Computed values

We ran DFT (r2SCAN) on Pd₈InAl₂ (C2/m) and found that its n(Al 3p) per atom summed over filled states is 2.0 and its band center ε_3p − EF of occupied Al states is -4.04 eV.
We ran r2SCAN shifted to the HSE06 gap + spin-orbit coupling on Bi₂SnF₈ (C2/m) and found that its direct absorption onset at α = 1 μm⁻¹ is 5.02 eV, its calculated excess of the optical onset over the energy gap is 0.36 eV, its direct absorption onset at α = 10 μm⁻¹ is 5.15 eV, its direct absorption coefficient at 589 nm is 0.00 per μm and its ideal solar conversion efficiency of a 0.5 micron thick PV cell without phonon-assisted absorption is 0.0 %.
We ran DFT (r2SCAN) on TaRu₃ (Pm3̄m) and found that its 400–700 nm absorption cross section per volume of a sphere in water in the small-particle limit is 8.9 μm²/μm³ and its 700–1350 nm absorption cross section per volume of a sphere in water in the small-particle limit is 3.3 μm²/μm³.
When C₅H₅CuN₄ (Pca2₁) is calculated with r2SCAN+rVV10 shifted to the HSE06 gap, the refractive index at 589 nm for light polarized along a is 2.07, the n (E ∥ b, λ = 589 nm) is 2.14 and the refractive index along the c axis at 589 nm is 1.82.
When NaPb3 (Pm-3m) is calculated with DFT (r2SCAN), the unscreened Drude ħω_p is 7.21 eV, the position of the lowest plasmon resonance is 12.19 eV, the localized surface plasmon resonance quality factor −ε1/ε2 at 633 nm is 1.8, the total solar absorptance of an opaque surface is 19 %, the visible light transmittance of a 10 nm film is 21 % and the avg. Im ε_inter for λ from 800 to 2500 nm is 42.
We ran DFT (r2SCAN) on LaNiSb (P6₃mc) and found that its ⟨q_Bader⟩(La) is 1.54 e, its ⟨q_Bader⟩(Ni) is -0.55 e and its ⟨q_Bader⟩(Sb) is -1.00 e.
We ran r2SCAN+rVV10 on Rb2BaCdP2 (Pmc21) and found that its E_hull is 16 meV atom⁻¹, its crystal binding energy relative to isolated atoms is 2.74 eV per atom and its theoretical density is 4.30 g/cm3.
We ran DFT (r2SCAN) on Li2Bi(CO3)(PO4) (P21) and found that its mean atomic volume is 12.4 Å³ per atom.
We ran hybrid DFT (HSE06) on LiAgCaCl4 (Imma) and found that its calculated energy gap is 4.88 eV.
When niobium nitride (I4₁md) is calculated with DFT (r2SCAN), the n(Nb 4d) per atom summed over filled states is 3.5, the barycentre of the filled part of the Nb 4d band referenced to the valence band edge Ev is -3.48 eV, the n(N 2p) per atom summed over filled states is 4.1 and the barycentre of the filled part of the N 2p band referenced to the valence band edge Ev is -5.08 eV.
When Zr₂PdGa₈ (P4/mmm) is calculated with DFT (r2SCAN), the magnitude of the Pd quadrupole coupling constant is 35.8 MHz and the highest Pd NQR frequency is 10.7 MHz.
When Rb₂PbSb₂ (C2/m) is calculated with r2SCAN+rVV10, the ⟨q_Bader⟩(Rb) is 0.73 e, the ⟨q_Bader⟩(Pb) is 0.06 e and the ⟨q_Bader⟩(Sb) is -0.76 e.
We ran DFT (r2SCAN) on Zr₂PdGa (P4/mmm) and found that its average atomic basin volume of zirconium from Bader analysis is 15.7 Å3, its average atomic basin volume of palladium from Bader analysis is 22.4 Å3 and its average atomic basin volume of gallium from Bader analysis is 20.0 Å3.
We ran DFT (r2SCAN) on Nb2Ir2SnGe (Pm) and found that its n(Sn 5p) per atom summed over filled states is 2.9, its barycentre of the filled part of the Sn 5p band referenced to the valence band edge Ev is -2.96 eV, its n(Ge 4s) per atom summed over filled states is 1.4, its barycentre of the filled part of the Ge 4s band referenced to the valence band edge Ev is -8.82 eV, its n(Ge 4p) per atom summed over filled states is 3.0 and its barycentre of the filled part of the Ge 4p band referenced to the valence band edge Ev is -3.03 eV.
When Zr3Ru2Ag (P4/mmm) is calculated with DFT (r2SCAN), the zz component of the Ru electric-field-gradient tensor in its principal axis system is -0.74 ×10²¹ V/m², the EFG asymmetry parameter η at the Ru site is 0.00, the magnitude of the Ru quadrupole coupling constant is 8.23 MHz, the highest Ru NQR frequency is 2.47 MHz, the zz component of the Ag electric-field-gradient tensor in its principal axis system is 3.53 ×10²¹ V/m² and the EFG asymmetry parameter η at the Ag site is 0.00.
When La₂Ru₃Ga₅ (Ibam) is calculated with DFT (r2SCAN), the electronic DOS at the Fermi energy is 0.57 per eV per atom.
When Mn₄ZnAlC₂ (P6̄m2) is calculated with DFT (r2SCAN), the unscreened Drude ħω_p is 2.36 eV, the lowest of the three principal unscreened plasma energies is 2.23 eV, the position of the lowest plasmon resonance is 14.11 eV, the total solar absorptance of an opaque surface is 45 %, the visible light transmittance of a 10 nm film is 23 % and the hyperbolic bandwidth is 0.00 eV.
We ran hybrid DFT (HSE06) on Ba₃PrInS₆ (R3̄c) (remark: 4f levels left out) and found that its calculated energy gap is 3.34 eV.
When ThNiSiH (P3m1) is calculated with DFT (r2SCAN), the PDOS(EF) of thorium 6d orbitals per eV per atom of Th is 0.53, the PDOS(EF) of thorium 5f orbitals per eV per atom of Th is 0.17, the PDOS(EF) of nickel 3d orbitals per eV per atom of Ni is 0.51, the PDOS(EF) of silicon 3p orbitals per eV per atom of Si is 0.35 and the PDOS(EF) of hydrogen 1s orbitals per eV per atom of H is 0.024.
When YNi₂Al₂ (P4/nmm) is calculated with DFT (r2SCAN), the interband imaginary permittivity ε″ at 3 eV is 7.7 and the interband imaginary permittivity ε″ at 5 eV is 6.4.
When Sc₂Mg₂Zn₁₅ (R3̄m) is calculated with DFT (r2SCAN), the mean atomic volume is 15.5 Å³ per atom.
When ScAgInSn (Pmmm) is calculated with DFT (r2SCAN) (remark: metallic, and in good metals electrons carry most of the heat), the ratio of bulk to shear moduli (K/G) is 2.08, the compressional wave velocity is 4.09 km/s, the transverse sound velocity is 2.22 km/s, the mean acoustic wave velocity is 2.47 km/s, the Debye temperature is 266 K and the minimal lattice thermal conductivity (k_min) is 0.62 W/(m K).
We ran DFT (r2SCAN) on Ag3Au8In2 (Cmmm) and found that its calculated energy gap is 0.00 eV.
We ran r2SCAN+rVV10 on Sr4Ni3Bi8 (P-4m2) and found that its E_f is -0.49 eV per atom.
We ran DFT (r2SCAN) on La2NiZnC (P4/mmm) and found that its reflectance at a wavelength of 450 nm is 52 %, its reflectance at a wavelength of 550 nm is 60 %, its reflectance at a wavelength of 633 nm is 56 % and its reflectance at a wavelength of 650 nm is 55 %.
When FrMoCl₆ (C2/c) is calculated with r2SCAN+U+rVV10 shifted to the HSE06 gap, the refractive index at 589 nm nearly normal to the ab plane is 2.58, the refractive index at 589 nm in a direction 8° from the a axis is 2.83 and the n (E ∥ b, λ = 589 nm) is 2.91.
When C₁₅H₁₄N₂O₄ (C2/c) is calculated with r2SCAN+rVV10, the E_f is -0.23 eV per atom.
We ran DFT (r2SCAN) on ZrIr₃Al₂ (P4/mmm) and found that its real relative permittivity (n² − k²) at 633 nm is 11 and its imaginary part of the dielectric function at 633 nm is 14.
When Rb₃MgCd₂Br₉ (P3̄m1) is calculated with r2SCAN+rVV10, the m* of holes parallel to the (001) plane is 1.6 mₑ and the effective mass of holes in the c direction is 1.7 mₑ.
When Sn2P3O10 (P21/m) is calculated with DFT (r2SCAN), the DOS(EF) (with SOC) is 0.12 per eV per atom.
We ran DFT (r2SCAN) on Sr₂AgIn₈ (P4/mmm) and found that its bulk modulus B0 is 41 GPa.
We ran r2SCAN+rVV10 on La₄ZnSe₂S (P2/m) and found that its reflectance at a wavelength of 450 nm is 18 %, its reflectance at a wavelength of 550 nm is 29 %, its reflectance at a wavelength of 633 nm is 47 % and its reflectance at a wavelength of 650 nm is 49 %.